MS1 predicts that the (010) surface of TiCoP [Pnma] (3.5 Å film) (remark: doubtful: it includes the strain energy of another functional's geometry) has a surface energy of 2.6 J/m2.

PBEsol predicts that the Va_{Ru}^{0} defect in tetragonal intermetallic RuRhCo [I4mm, #107] (simulation box of 27 atoms) has a density of states within about 0.4 eV of the Fermi level of 1.372 states/eV per atom, a spin polarisation near the Fermi level of -6.38 % and a largest spin moment on one atom of 1.313 μB.

r2SCAN predicts that Si substituting for Ge in Hf3Ti2Ge3 [P63/mcm] (1 in 12) has a lattice constant a of 7.798 Å, a lattice constant c of 5.328 Å, a mean distance from the doped site to its 11 nearest neighbours of 2.813 Å and a change in volume per atom of -0.302 %.

HSE06 predicts that hexagonal intermetallic Mg3Ir2CuIn3(10-10) [P-62m, #189] (19.8 Å thick) (remark: doubtful: it includes the strain energy of another functional's geometry) has a surface energy of 1.3 J/m2.

PBEsol gives a (11-20)-oriented slab of Rb2K2BeAs2 (rubidium potassium beryllium arsenide) (roughly 8 angstroms thick, using the ordered phase's crystallographic axes, outermost beryllium atoms replaced by zinc) an ionization potential of 2.8 eV.

r2SCAN+SOC gives hexagonal intermetallic Mg2PtSn(11-20) [P6_3/mmc, #194] (11.5 Å thick) a work function of 4.2 eV.

r2SCAN gives rhombohedral CsRbAuCl (cesium rubidium gold chloride) [R3m, #160] a hole mass (harmonic mean over directions) of 3.257 m_e.

r2SCAN predicts that η-Ti3N2 has a lattice constant a of 2.997 Å and a lattice constant c of 21.50 Å.

r2SCAN gives tetragonal intermetallic TaMn4Al3(110) [P4/mmm, #123] (6.3 Å thick) a surface energy of 1.8 J/m2.

HISS predicts that tetragonal CdZn2STe2(100) [I-4m2, #119] (4.2 Å thick) has an ionization potential of 5.8 eV.

PBEsol gives the (11-20) surface of Co2Cu5 [R-3m] (6.2 Å film) a calculated band gap of 0.0 eV.

LDA gives the (110) surface of Y5PdIn4 [P4/mmm] (7.4 Å film) a work function of 3.3 eV.

mBEEF gives rhombohedral intermetallic Hf2WCr3 [R-3m, #166] (remark: doubtful: it includes the strain energy of another functional's geometry) a formation energy of 0.1 eV/atom.

MS0 predicts that a (10-10) film of La2PdAl6 (about 10 Å thick (on the ordered crystal's own axes)) has a work function of 3.1 eV.

HSE06 predicts that the F_{O} defect in rhombohedral Ca3ZnO (calcium zinc oxide) [R-3m, #166] (substituted fraction x = 1/7) has a substitution energy of 0.3 eV.

LAK gives the Ge_{i}^{0} defect in monoclinic Si3CGe2 [Cm, #8] (36-atom supercell, referenced to the pure elements) (remark: doubtful: it includes the strain energy of another functional's geometry) a formation energy of 4.2 eV.

MGGAC gives TaIr2Cu [I4/mmm] a density of states within about 0.4 eV of the Fermi level of 0.488 states/eV per atom.

HSE06 predicts that the (110) surface of CdSiN2 [I-42d] (10.1 Å film) has a mean distance to the nearest neighbour of 1.830 Å, a distance between the film's outermost nuclei of 9.148 Å and a shortest distance between two atoms of 1.640 Å.

HSE06 gives orthorhombic SrCaMgAsSb [Cmc2_1, #36] a calculated band gap of 1.6 eV.

MACE-MPA-0 (machine-learned potential) predicts that As substituting for Ge (next to 2 Ge and 2 Si) in SiGe [R3] (1 in 16) has a substitution energy of -0.3 eV.

r2SCAN+rVV10 predicts that monoclinic CsLiPbSe2 (cesium lithium lead selenide) [C2/m, #12] has a calculated band gap of 1.9 eV.

r2SCAN predicts that rhombohedral HgIn4As4Se(11-20) [R3m, #160] (6.5 Å thick) has a mean distance to the nearest neighbour of 2.605 Å, a distance between the film's outermost nuclei of 4.836 Å and a shortest distance between two atoms of 2.540 Å.

r2SCAN+SOC predicts that the Pb_{In} defect (site 3 of 3) in tetragonal Au2In3Sb (gold indium antimonide) [P-4m2, #115] (16.7% Pb substitution) has a density of states within about 0.4 eV of the Fermi level of 0.348 states/eV per atom.

PET-MAD-S 1.6 (machine-learned potential) predicts that the Cd_{Te}^{0} defect (next to 3 Cd and 3 Pb) in rhombohedral Pb2CdSnTe4 (lead cadmium tin telluride) [R3m, #160] (32-atom supercell, referenced to the pure elements) has a formation energy of 1.8 eV.

MACE-MPA-0 (machine-learned potential) predicts that the S_{P} defect in monoclinic W3P (tungsten phosphide) [C2, #5] (substituted fraction x = 1/8) has a substitution energy of 1.6 eV.

HSE06 predicts that monoclinic intermetallic Mn3Fe4(110) [C2/m, #12] (7.6 Å thick) (remark: doubtful: the result may owe much to the strain of another method's geometry) has a magnetic moment of 2.9 μB/atom.

optPBE-vdW gives the C_{i}^{0} defect in tetragonal Ca2Pt4NiGe3 (calcium platinum nickel germanide) [P-4m2, #115] (30-atom supercell, referenced to the pure elements) (remark: doubtful: it includes the strain energy of another functional's geometry) a formation energy of 2.5 eV.

r2SCAN+rVV10 predicts that tetragonal intermetallic Ti2Co2Cu(100) [P4/mbm, #127] (10.0 Å thick) has a density of states within about 0.2 eV of the Fermi level of 0.867 states/eV per atom.

PBEsol predicts that tetragonal lanthanum tantalate(101) [I4_1/a, #88] (14.6 Å thick) has an ionization potential of 5.2 eV.

HSE06 predicts that rhombohedral intermetallic RuIrNi2Al4(11-20) [R-3m, #166] (8.3 Å thick) has a work function of 5.0 eV.

r2SCAN+rVV10 gives P substituting for S (5-fold site) in MnSbS2Cl [Pnma] (1 in 16) (remark: not the ground state) a net spin moment of the cell of 39 μB and a largest spin moment on one atom of 4.478 μB.

WC gives Mg4Zn4S3O2SeTe2 [Pmm2] (remark: doubtful: it includes the strain energy of another functional's geometry) an energy of mixing from Zn8S3O2SeTe2 and Mg8S3O2SeTe2 in the Pmm2 structure of 7.580 meV/atom.